When a parallel bilayer of MgCl2 midway between AbC AbC and AbC BcA stacking (sites lettered from the bottom, anions in capitals) is calculated with rev-vdW-DF2 (remark: not checked against measurements), the relative energy with respect to AbC AbC stacking is 9.77 meV per unit cell and the interlayer distance between facing atomic planes is 3.192 Å. When a bilayer of HfSSe (S-Hf-Se from the bottom) in AbC BcA stacking (sites lettered from the bottom, anions in capitals) is calculated with DFT (LDA) (remark: not checked against measurements), the relative energy with respect to AbC AbC stacking is 38.52 meV per unit cell, the interlayer distance between facing atomic planes is 3.034 Å, the Δφ (electrostatic potential in vacuum, above minus below) is -127.9 mV, the rigid-layer shear mode frequency is 8.0 cm-1 and the LB mode frequency (rigid-layer approximation) is 28.4 cm-1. When a bilayer of ZrSSe (Se-Zr-S from the bottom) on SnS2 with its upper layer shifted 1/6 of the cell's long diagonal from AbC CaB stacking (sites lettered from the bottom, anions in capitals, strained to a common lattice, AbC AbC is at 1/3) is calculated with r²SCAN+rVV10 (remark: not checked against measurements), the relative energy with respect to AbC AbC stacking is 52.39 meV per unit cell, the interlayer distance between facing atomic planes is 3.453 Å and the Δφ (electrostatic potential in vacuum, above minus below) is -19.8 mV. We ran r²SCAN+rVV10 on a heterobilayer of ZrSSe over HfSe2, stacked AbC CaB, with atomic planes S, Zr, Se from the bottom up in the upper layer (sites lettered from the bottom, anions in capitals, strained to a common lattice) (remark: not checked against measurements) and found that its relative energy with respect to AbC AbC stacking is 78.15 meV per unit cell, its interlayer distance between facing atomic planes is 3.648 Å and its Δφ (electrostatic potential in vacuum, above minus below) is -101.1 mV. We ran optB86b-vdW on a heterobilayer of SnSSe over HfSe2, stacked AbC CaB, with atomic planes Se, Sn, S from the bottom up in the upper layer (sites lettered from the bottom, anions in capitals, strained to a common lattice) (remark: not checked against measurements; sensitive to the choice of valence shells) and found that its relative energy with respect to AbC AbC stacking is 82.60 meV per unit cell and its interlayer distance between facing atomic planes is 3.665 Å. We ran r²SCAN+rVV10 on a bilayer of HfSSe (S-Hf-Se from the bottom) on HfS2 with its upper layer shifted 5/12 of the cell's long diagonal from AbC CaB stacking (sites lettered from the bottom, anions in capitals, strained to a common lattice, AbC AbC is at 1/3) (remark: not checked against measurements) and found that its relative energy with respect to AbC AbC stacking is 10.77 meV per unit cell, its interlayer distance between facing atomic planes is 3.095 Å and its Δφ (electrostatic potential in vacuum, above minus below) is -33.2 mV. When the AbC BcA stacking configuration of the parallel MgCl2-on-PtSe2 bilayer (sites lettered from the bottom, anions in capitals, strained to a common lattice) is calculated with rev-vdW-DF2 (remark: not checked against measurements; sensitive to the choice of valence shells), the relative energy with respect to AbC AbC stacking is -1.09 meV per unit cell and the interlayer distance between facing atomic planes is 3.175 Å. When SnSSe on SnSe2 with the S plane at the interface (S-Sn-Se upward), AbC BcA stacking (sites lettered from the bottom, anions in capitals, strained to a common lattice) is calculated with optB86b-vdW (remark: not checked against measurements; sensitive to the choice of valence shells), the relative energy with respect to AbC AbC stacking is 31.15 meV per unit cell and the interlayer distance between facing atomic planes is 3.073 Å.